compound & space group & method & remark & result \\
\hline
HfTi$_3$Zr$_8$N$_4$ & C2/m, monoclinic & SevenNet-l3i5 (machine-learned potential) & - & Hill shear modulus 50.66 GPa; modulus of elasticity (Hill average) 134.6 GPa; maximum phonon frequency at Γ (simulation cell) 611.4 cm^-1; energy of mixing ΔE$_{mix}$ (reference states: HfZr$_2$N and TiZr$_2$N, both in space group Immm) 8.409 meV per atom; Hill-averaged Poisson ratio 0.329; polycrystalline longitudinal sound velocity 5.453 km/s \\
BaTiV$_2$O$_8$ & C2/m, monoclinic & MACE-MPA-0 (machine-learned potential) & - & Hill shear modulus 27.23 GPa; modulus of elasticity (Hill average) 68.74 GPa; Hill-averaged Poisson ratio 0.262; polycrystalline longitudinal sound velocity 4.892 km/s; polycrystalline transverse sound velocity 2.777 km/s; Debye temperature (elastic) 362.8 K \\
HfZrSnS$_6$ & R3, rhombohedral & SevenNet-l3i5+D3(BJ) (machine-learned potential) & - & Hill shear modulus 24.31 GPa; modulus of elasticity (Hill average) 61.21 GPa; elastic stiffness constant C$_{11}$ 117.2 GPa; elastic stiffness constant C$_{12}$ 36.42 GPa; elastic stiffness constant C$_{13}$ 17.49 GPa; elastic stiffness constant C$_{33}$ 47.64 GPa \\
Yb$_2$Pd$_3$Ir & R$\bar{3}$m, rhombohedral & SevenNet-l3i5 (machine-learned potential) & - & Hill shear modulus 40.06 GPa; modulus of elasticity (Hill average) 108.8 GPa; maximum phonon frequency at Γ (simulation cell) 260.4 cm^-1; Hill-averaged Poisson ratio 0.358; polycrystalline longitudinal sound velocity 3.758 km/s; polycrystalline transverse sound velocity 1.766 km/s \\
Y$_2$RhZn$_6$ & P$\bar{3}$m1, trigonal & SevenNet-0 (machine-learned potential) & - & Hill shear modulus 9.69 GPa; modulus of elasticity (Hill average) 27.97 GPa; elastic stiffness constant C$_{11}$ 95.52 GPa; elastic stiffness constant C$_{12}$ 73.79 GPa; elastic stiffness constant C$_{13}$ 78.38 GPa; elastic stiffness constant C$_{33}$ 85.84 GPa \\
YAu$_2$Al$_2$ & I4/mmm, tetragonal & MACE-MPA-0 (machine-learned potential) & - & Hill shear modulus 22.70 GPa; modulus of elasticity (Hill average) 63.15 GPa; elastic stiffness constant C$_{11}$ 102.8 GPa; elastic stiffness constant C$_{12}$ 85.17 GPa; elastic stiffness constant C$_{13}$ 91.42 GPa; elastic stiffness constant C$_{33}$ 151.1 GPa \\
Ir2Co3Ag & P3m1 & SevenNet-0 (machine-learned potential) & - & Hill shear modulus 59.78 GPa; modulus of elasticity (Hill average) 164.3 GPa; elastic stiffness constant C$_{11}$ 320.4 GPa; elastic stiffness constant C$_{12}$ 197.4 GPa; elastic stiffness constant C$_{13}$ 139.4 GPa; elastic stiffness constant C$_{33}$ 365.3 GPa \\
CsRbNb$_2$N$_4$ & F$\bar{4}$3m, cubic & HSE & - & Hill shear modulus 32.35 GPa; modulus of elasticity (Hill average) 88.18 GPa; elastic stiffness constant C$_{11}$ 133.7 GPa; elastic stiffness constant C$_{12}$ 93.74 GPa; elastic stiffness constant C$_{44}$ 44.72 GPa; Hill-averaged Poisson ratio 0.363 \\
Mo$_2$CoNiGe$_2$ & Pmc2$_1$, orthorhombic & PET-OMat-S (machine-learned potential) & - & Hill shear modulus 89.17 GPa; modulus of elasticity (Hill average) 234.1 GPa; maximum phonon frequency at Γ (simulation cell) 304.6 cm^-1; energy of mixing ΔE$_{mix}$ (reference states: MoCoGe and MoNiGe, both in space group Pnma) 3.462 meV per atom; Hill-averaged Poisson ratio 0.313; polycrystalline longitudinal sound velocity 5.932 km/s \\
Ti$_6$InGaSe & F$\bar{4}$3m, cubic & GGA-PBEsol & - & Hill shear modulus 41.98 GPa; modulus of elasticity (Hill average) 111.9 GPa; maximum phonon frequency at Γ (simulation cell) 385.7 cm^-1; energy of mixing ΔE$_{mix}$ (reference states: Ti$_6$Ga$_2$Se and Ti$_6$In$_2$Se, both in space group Fm$\bar{3}$m) 5.284 meV per atom; Hill-averaged Poisson ratio 0.332; polycrystalline longitudinal sound velocity 5.415 km/s \\
Ni$_6$Fe$_4$CoPt & P1, triclinic & MACE-MPA-0 (machine-learned potential) & - & Hill shear modulus 78.48 GPa; modulus of elasticity (Hill average) 206.8 GPa; maximum phonon frequency at Γ (simulation cell) 242.6 cm^-1; energy of mixing ΔE$_{mix}$ (reference states: Ni$_3$Fe$_2$Co and Ni$_3$Fe$_2$Pt, both in space group Cm) 4.684 meV per atom; Hill-averaged Poisson ratio 0.317; polycrystalline longitudinal sound velocity 5.488 km/s \\
V$_3$SiC & Pnma, orthorhombic & PET-OMAD-S (machine-learned potential) & - & Hill shear modulus 129.0 GPa; modulus of elasticity (Hill average) 321.6 GPa; Hill-averaged Poisson ratio 0.246; polycrystalline longitudinal sound velocity 8.196 km/s; polycrystalline transverse sound velocity 4.755 km/s; Debye temperature (elastic) 701.5 K \\
CoGa$_2$ & P4/mmm, tetragonal & PET-OMat-S (machine-learned potential) & - & Hill shear modulus 61.38 GPa; modulus of elasticity (Hill average) 156.0 GPa; maximum phonon frequency at Γ (simulation cell) 312.1 cm^-1; Hill-averaged Poisson ratio 0.271; polycrystalline longitudinal sound velocity 5.202 km/s; polycrystalline transverse sound velocity 2.917 km/s \\
ZrTa$_3$W$_8$ & P3m1, trigonal & EAM (force field) & - & Hill shear modulus 97.21 GPa; modulus of elasticity (Hill average) 255.7 GPa; maximum phonon frequency at Γ (simulation cell) 268.5 cm^-1; energy of mixing ΔE$_{mix}$ (reference states: TaW$_2$ and ZrW$_2$, both in space group P63/mmc) -13.54 meV per atom; Hill-averaged Poisson ratio 0.315; polycrystalline longitudinal sound velocity 4.714 km/s \\
Fe$_3$Ge$_2$ & R$\bar{3}$m, rhombohedral & r²SCAN & doubtful & Hill shear modulus 75.39 GPa; modulus of elasticity (Hill average) 187.6 GPa; elastic stiffness constant C$_{11}$ 263.4 GPa; elastic stiffness constant C$_{12}$ 88.65 GPa; elastic stiffness constant C$_{13}$ 45.97 GPa; elastic stiffness constant C$_{33}$ 223.4 GPa \\
Hf2ZrSnS8 & Pm & PET-OMAD-S+D3(BJ) (machine-learned potential) & - & Hill shear modulus 29.65 GPa; modulus of elasticity (Hill average) 73.21 GPa; Hill-averaged Poisson ratio 0.235 \\
ZrCuGe & I4/mmm & PET-OMAD-S (machine-learned potential) & - & Hill shear modulus 77.65 GPa; modulus of elasticity (Hill average) 195.0 GPa; elastic stiffness constant C$_{11}$ 209.8 GPa; elastic stiffness constant C$_{12}$ 108.2 GPa; elastic stiffness constant C$_{13}$ 77.27 GPa; elastic stiffness constant C$_{33}$ 252.2 GPa \\
Zr$_2$CoNi & P2$_1$/m, monoclinic & PET-OMat-S (machine-learned potential) & - & Hill shear modulus 32.05 GPa; modulus of elasticity (Hill average) 89.35 GPa; Hill-averaged Poisson ratio 0.394; polycrystalline longitudinal sound velocity 4.917 km/s; polycrystalline transverse sound velocity 2.058 km/s; Debye temperature (elastic) 272.5 K \\
AgHg$_2$AlSe$_4$ & I$\bar{4}$2m, tetragonal & PET-OMat-S (machine-learned potential) & - & Hill shear modulus 15.84 GPa; modulus of elasticity (Hill average) 42.61 GPa; elastic stiffness constant C$_{11}$ 59.43 GPa; elastic stiffness constant C$_{12}$ 39.98 GPa; elastic stiffness constant C$_{13}$ 39.38 GPa; elastic stiffness constant C$_{33}$ 55.28 GPa \\
Cd2Hg3S3Se2 & Imm2 & GGA-PBEsol & - & Hill shear modulus 15.37 GPa; modulus of elasticity (Hill average) 42.30 GPa; Hill-averaged Poisson ratio 0.376; polycrystalline longitudinal sound velocity 3.373 km/s; polycrystalline transverse sound velocity 1.505 km/s; Debye temperature (elastic) 169.7 K \\
Ta4Pd & Fmmm & EAM (force field) & doubtful: it relaxed to a cell whose proportions differ from the given one's by over 8% & Hill shear modulus 55.37 GPa; modulus of elasticity (Hill average) 150.6 GPa; Hill-averaged Poisson ratio 0.360; polycrystalline longitudinal sound velocity 4.031 km/s; polycrystalline transverse sound velocity 1.886 km/s; Debye temperature (elastic) 242.5 K \\
In$_5$Ga$_2$AsSb$_6$ & Cm, monoclinic & PET-OMat-S (machine-learned potential) & - & Hill shear modulus 21.12 GPa; modulus of elasticity (Hill average) 53.66 GPa; Hill-averaged Poisson ratio 0.270; Vickers hardness predicted by an empirical model 3.189 GPa \\
Ca2AgPdZn & C2/c & PET-OMat-S (machine-learned potential) & - & Hill shear modulus 20.40 GPa; modulus of elasticity (Hill average) 53.90 GPa; maximum phonon frequency at Γ (simulation cell) 188.8 cm^-1; energy of mixing ΔE$_{mix}$ (reference states: Ca$_2$Pd$_2$Zn and Ca$_2$Ag$_2$Zn, both in space group Immm) 4.097 meV per atom; Hill-averaged Poisson ratio 0.321; polycrystalline longitudinal sound velocity 3.860 km/s \\
Ge$_3$SSe$_5$ & P31m, trigonal & rev-vdW-DF2 & - & Hill shear modulus 16.82 GPa; modulus of elasticity (Hill average) 43.63 GPa; elastic stiffness constant C$_{11}$ 107.0 GPa; elastic stiffness constant C$_{12}$ 41.08 GPa; elastic stiffness constant C$_{13}$ 22.02 GPa; elastic stiffness constant C$_{33}$ 26.49 GPa \\